crystal	space group	system	theory	remark	result
MnFeCo2As2	Pmc21, orthorhombic	-	PBEsol	-	volume 12.1 Å³ per atom
Nb2WMo6	C2/m	(110) surface, 8.4 Å film	r2SCAN	-	density of states within about 0.2 eV of the Fermi level 0.835 states/eV per atom
WMoS3Se	Pmc21, orthorhombic	Sb dopant on a S site (site 3 of 3), on 1 of 12 sublattice sites	rVV10	doubtful: the moment doesn't fit the electron count, so bands are partly filled on this k-mesh	calculated widest gap near the Fermi level 0.774 eV; calculated gap between filled and empty levels 0.000 eV
cubic K3Bi	Fm-3m, cubic	Sb dopant on a Bi site, on 1 of 8 sublattice sites	vdW-DF3-opt2	doubtful: it includes the strain energy of another functional's geometry	substitution energy -0.13 eV
FrCdP	P4/nmm	(100) surface, 6.7 Å film	PBEsol	-	surface energy 0.42 J/m²
KCuH2	C2/m, monoclinic	neutral Cu vacancy defect, supercell size: 32 atoms	LDA	doubtful	calculated widest gap near the Fermi level 1.168 eV
Au8Cu4Bi	C2/m, monoclinic	Cd dopant on an Au site (14-fold site), on 1 of 16 sublattice sites	PBEsol	-	density of states within about 0.4 eV of the Fermi level 0.362 states/eV per atom
Tl2SeI4	I4/mmm, tetragonal	-	PBEsol	-	hole mass (harmonic mean over directions) 0.582 m_e; shear modulus (Hill average) 7.24 GPa; Young's modulus (Hill average) 18.54 GPa; elastic constant C11 29.66 GPa; elastic constant C12 8.21 GPa
Ta4CoRu7Al4	P-43m, cubic	-	r2SCAN	-	formation energy -0.77 eV per atom
(010) Ni5Si surface	Cmmm, orthorhombic	thickness t = 10.2 Å	HSE06	doubtful	magnetic moment 0.41 μB per atom
Au2Ag5Al	Pbam, orthorhombic	neutral antisite Al on the Ag sublattice (site 1 of 3), 32-site supercell, all Δμ = 0 relative to the elemental phases	PBEsol	-	formation energy -0.31 eV
Y6NiBr10	P-1	(001) surface, 8.3 Å film	PBEsol	-	electron affinity 3.40 eV
Zr2N2O	I4/mmm, tetragonal	-	MS-B86bl	-	calculated band gap 1.84 eV
Ag2BiO3	Pnn2, orthorhombic	Zn dopant on an Ag site (3-fold site), on 1 of 8 sublattice sites	PBEsol	-	lattice constant a 6.036 Å; lattice constant b 6.222 Å; lattice constant c 9.600 Å; mean distance from the doped site to its 3 nearest neighbours 1.903 Å; change in volume per atom 0.031 %
HgZnSeTe	P3m1	(11-20) surface, 4.3 Å film	r2SCAN	-	surface energy 0.14 J/m²
Ta3W2Mo	Pm	neutral W vacancy (8-fold site), 36-atom cell, from the pure elements	r2SCAN	-	formation energy 4.26 eV